N1 Ta1 in P-62m, No. 189, Re_i migration
functional: r2SCAN meta-GGA
Bader charge on Re in the most stable configuration: -0.63 e
magnetic moment of Re in the lowest-energy state: 0 Bohr magnetons
defect relaxation volume in the ground state: 21.4 Å3
nearest rhenium-nitrogen separation in the lowest-energy state: 2.15 Å
nearest rhenium-tantalum separation in the lowest-energy state: 2.33 Å

2H-MoS2 in P6_3/mmc, No. 194, V_Mo–Re_Mo, 2H polytype, at the measured lattice, charge -1, atom: Re with 6 S at 2.36 to 2.39 Å, part of the defect
functional: r2SCAN meta-GGA
ground-state partial charge on rhenium from Bader analysis: 0.86 e

MoC in P-6m2, Re migration by the interstitial mechanism
functional: r2SCAN meta-GGA
Bader charge on Re in the most stable configuration: 0.85 e
magnetic moment of Re in the lowest-energy state: 0 Bohr magnetons
defect relaxation volume in the ground state: 18.6 Å3
nearest rhenium-carbon separation in the lowest-energy state: 2.04 Å
nearest rhenium-molybdenum separation in the lowest-energy state: 2.33 Å

rhenium in place of an tungsten atom in amorphous Ru46W28N26, site average
functional: r2SCAN meta-GGA
remark: a learned potential made the glass
Bader partial charge of rhenium: 0.79 e
atomic volume of Re from Bader analysis: 14.4 Å3
μ(Re): 0 Bohr magnetons
nearest-neighbor distance of Re: 2.00 Å